Compound & Symmetry & System & Theory & Remark & Axial hyperfine parameter b for ¹⁸³W (with A∥ = a + 2b) [MHz] \\
\hline
monoclinic HfO2 & P21/c & Ca_Hf–W_Hf complex, charge +1, spin 1/2, about C1 symmetry, nucleus: W with 7 O at 1.81 to 2.30 Å, part of the defect, 3.76 Å from the atom with the most spin & DD-PBE0 on HSE06 geometries & transition-metal guests' couplings missed their lab check; this charge is never the stable one; the isotropic part lacks core polarization & -0.07 \\